Simulation summary

compound; space group; case; theory; average volume per atom [Å³/atom]
trigonal Ca3Mn2FeO9; No. 156; -; r2SCAN; 10
cubic Pb3ZnS4; No. 215; -; LDA; 29
rhombohedral Ti3PtS8; No. 166; -; rev-vdW-DF2; 19
tetragonal ordered Si0.75Ge0.25S2; No. 121; -; rev-vdW-DF2; 21
tetragonal CuIn5; No. 123; -4.5% biaxial strain in the (100) plane; HSE06; 23
tetragonal Sn4PbSe5; No. 87; +1.2% uniaxial strain along [100]; r2SCAN; 28
hexagonal CrN2; No. 194; -; PET-OMat-S (machine-learned potential); 8
monoclinic WMo6; No. 12; -0.8% biaxial strain in the (001) plane; r2SCAN; 16